Calculated properties

dried amorphous SiO2, with strained, exposed Si and 1.4 free OH per nm², surface O atom (bonded to 2 Si, and to Hf of the adsorbate; 2.4 Å below the adsorbate-free surface's top heavy atom) beside reacted Hf(OMe)4 (split into C3H9HfO3 (on O and Si) and CH3O (on Si)), coverage 0.69 per nm²; PBEsol ΔSCF on r2SCAN+rVV10 geometries (remark: its lab check passed, but had no case like this; one small patch, and a learned potential made the glass; the surface is metastable, as it has a lower form; other products may be lower); O 1s XPS binding energy referred to the vacuum level of the surface before adsorption and calibrated to a single measured peak: 538.43 eV; binding energy offset of the oxygen 1s photoemission peak from the substrate's own peak: 0.25 eV